Calculated properties

compound & case & functional & remark & result \\
\hline
the reaction CH3OH* → CH3O* + H* on Al/Sc-terminated Al3Sc(111) & - & r²SCAN+rVV10//rev-vdW-DF2 & the same calculation in rev-vdW-DF2 missed its lab check & activation barrier from the adsorbed reactant 0.69 eV; energy of the transition state relative to the gas-phase reactant -0.29 eV \\
an isolated pair of neutral P and Bi atoms & lowest electronic state found, classical scattering by the repulsive part of the potential, by centre-of-mass energy & scalar-relativistic PBE0 & not checked against measurements & momentum-transfer cross section (at 100 eV) 4.51 Å²; momentum-transfer cross section (at 300 eV) 2.75 Å²; momentum-transfer cross section (at 1000 eV) 1.46 Å²; momentum-transfer cross section (at 3000 eV) 0.735 Å² \\
substitutional Ti atom in the top layer of Ru(10$\bar{1}$0) & - & r²SCAN+rVV10 on rescaled rev-vdW-DF2 geometries & the same calculation in rev-vdW-DF2 missed its lab check on pure metals & substitution energy (Ti taken from solid Ti, Ru returned to solid Ru) -1.80 eV; segregation energy (from the like site 4.6 Å deep, negative if this site is favored) -0.65 eV \\
SiF3 adsorbed on Si-terminated tetragonal MoSi2(112) precovered with 14.5 F per nm² & 1.24 nm² cell & rev-vdW-DF2 & this method missed its lab check on clean surfaces; the surface itself rearranges; the layer rearranges into a higher form than its reference, and a lower one may exist; an adsorbed state may be short-lived; the layer has a lower arrangement that the search missed; may include a further rebuilding of the surface & formation energy (against HF(g), SiH4(g) and H2(g)) -3.35 eV; change in adsorption energy from the clean surface (positive if weaker) 1.27 eV \\
Si(100)-(2×1):H,NH$_2$ (one of each per dimer, NH$_2$ at the same end of every dimer in a row) & band of the Si-N stretch of NH2 bonded to Si (mixed with the motion of the slab's own bonds; 2 modes per cell) at the reacting site before the step N-H* + HfCl4 → N-HfCl3* + HCl, A$_{cell}$ = 1.2 nm² & rev-vdW-DF2 & - & harmonic wavenumber (intensity-weighted mean) 782 cm-1 \\
LaLuO$_3$ with the perovskite structure & (001) layer biaxially strained by +2%, P21/m space group, pseudocubic a axis no longer than b & PBEsol on r²SCAN+rVV10 geometries & not checked against measurements & mean Born effective charge of La along a 4.30 e; mean Born effective charge of La along b 3.77 e; mean Born effective charge of La along c 4.27 e; mean Born effective charge of Lu along a 3.79 e; mean Born effective charge of Lu along b 3.79 e; mean Born effective charge of Lu along c 3.86 e \\
pristine NiSi(010) in the Pnma setting with b as the smallest lattice parameter & Al atom (bonded to 3 Cl, and to Si of the surface) of intact adsorbed AlCl3, coverage 0.89 × 10¹⁴ cm⁻² & r²SCAN ΔSCF on r²SCAN+rVV10 geometries & not checked against measurements; the thin slab distorts; the surface is metastable, as it has a lower form & core-level Al 2p3/2 binding-energy shift (relative to Al bonded to 3 Cl in gaseous AlCl3, after adding the adsorbate-free surface's work function) -3.77 eV; initial-state part of the Al 2p3/2 shift (relative to Al bonded to 3 Cl in gaseous AlCl3, after adding the adsorbate-free surface's work function) -0.99 eV; final-state (screening) part of the Al 2p3/2 shift (relative to Al bonded to 3 Cl in gaseous AlCl3, after adding the adsorbate-free surface's work function) -2.78 eV \\
gaseous Zr(CH2SiMe3)Cl3⁺ & doublet, rearranged, cation of: trichloro(trimethylsilylmethyl)zirconium & ωB97X-D3(BJ) & - & Hirshfeld charge on the Zr atom 0.61 e; least positive Hirshfeld charge on one Cl atom -0.10 e; most positive Hirshfeld charge on one Cl atom -0.09 e; Hirshfeld spin population on the Zr atom 0.11; lowest Hirshfeld spin population on one Cl atom 0.01; highest Hirshfeld spin population on one Cl atom 0.03 \\
wurtzite AlN alloyed with Dy at 4.17% of the cation sites & unstressed, disorder represented by a single Al$_{46}$Dy$_2$N$_{48}$ quasirandom cell & r²SCAN+rVV10 & - & mean Born effective charge of Al (perpendicular to c) 2.55 e; mean Born effective charge of Al (along c) 2.69 e; mean Born effective charge of Dy (perpendicular to c) 3.08 e; mean Born effective charge of Dy (along c) 3.24 e; mean Born effective charge of N (perpendicular to c) -2.57 e; mean Born effective charge of N (along c) -2.72 e \\
Co(acac)2 adsorbed on Si-terminated CoSi2(111) & acac: acetylacetonate & detailed balance with unit sticking on optB88-vdW//rev-vdW-DF2 & the same calculation in rev-vdW-DF2 missed its lab check on binding energies & log10 of the desorption rate constant in s⁻¹ (200 °C) 0.0; log10 of the desorption rate constant in s⁻¹ (300 °C) 3.7; log10 of the desorption rate constant in s⁻¹ (400 °C) 6.2 \\
free pair of neutral oxygen and manganese atoms & lowest state found, referenced to the free atoms & scalar-relativistic CCSD(T) & not checked against measurements & interaction energy (0.4 Å apart) 833.1 eV; interaction energy (0.45 Å apart) 598.3 eV; interaction energy (0.5 Å apart) 424.8 eV; interaction energy (0.6 Å apart) 216.0 eV; interaction energy (0.7 Å apart) 114.7 eV; interaction energy (0.8 Å apart) 63.63 eV \\
the gas-phase reaction Al(CH3CH(CH3)O)(CH3)2 + Si(NH2)4 → Al(CH3)2(NH2) + Si(NH2)3(OCH(CH3)2) & second reactant: a molecular model of an amino group; surface modeled: silicon nitride & CCSD(T)//ωB97X-D3(BJ) & not checked against measurements; the pair has a much lower bound form, so the molecule may stay on the site instead & reaction enthalpy at 298 K -4.4 kJ/mol \\